{"compound": "Sn3Ge8Si", "space_group": "P3m1", "method": "PBEsol", "average volume per atom [Å³/atom]": 25.4}